Simulation summary

At the DFT (r2SCAN) level, La2Si (Pnma) shows an E_f of -0.59 eV per atom.

At the DFT (r2SCAN) level, BaS (Pm-3m) shows an E_f of -2.24 eV per atom. Experiment gives BaS (Fm-3m) a formation enthalpy of -111.2 kcal/mol (291 K).

According to DFT (r2SCAN), CuMgBeAlS4 (Pc) has an E_f of -1.17 eV per atom.

At the r2SCAN+U level, Y11AlW12O48 (Cm) shows an E_f of -2.88 eV per atom.

At the DFT (r2SCAN) level, Y3Ga3V2O12 (Ia-3d) shows an E_f of -2.95 eV per atom.

According to DFT (r2SCAN), TiRh3Al2 (Cmme) has an E_f of -1.09 eV per atom.

At the DFT (r2SCAN) level, SrCa3Ni13 (R3m) shows an E_f of 0.00 eV per atom.

According to DFT (r2SCAN), WFeSi (F-43m) has an E_f of -0.16 eV per atom.

At the DFT (PBEsol) level, Rb2SrB3CN2 (C2) shows an E_f of -0.62 eV per atom.

According to r2SCAN+rVV10, Li2Mo2O7 (Cmc21) has an E_f of -2.07 eV per atom.

At the r2SCAN+U+rVV10 level, Cu(O2)2 (Pnnm) shows an E_f of -0.14 eV per atom.

At the DFT (LDA) level, CoTe (P4/nmm) shows an E_f of -0.13 eV per atom. Experimentally, CoTe (P63/mmc) has a formation enthalpy of -38 kJ/mol (298 K).

At the DFT (r2SCAN) level, Y4C7 (P21/c) shows an E_f of -0.45 eV per atom.

According to r2SCAN+rVV10, InVI3 (P63/mmc) has an E_f of -0.64 eV per atom.

According to r2SCAN+rVV10, RbCoSe2 (C2/c) has an E_f of -0.72 eV per atom.

At the DFT (r2SCAN) level, GdPaSn2V8O28 (P-1) shows an E_f of -2.62 eV per atom.